Computed values

Q: What does LAK on r2SCAN geometries give for an O atom (bonded to 1 In and 2 Ga; 3.51 Å from the defect) at interstitial H (charge -1; as a hydroxyl; nearest metals Ga at 2.6 Å, Zn at 2.6 Å, Zn at 2.8 Å, In at 2.9 Å and In at 3.1 Å) in amorphous InGaZnO4 (remark: such values missed their lab check; a learned potential made the glass; metals trap two of the electrons, and in HSE06 such forms are almost never as stable as charge +1)?
A: The ¹⁷O quadrupole coupling constant (C_Q) is 4.33 MHz.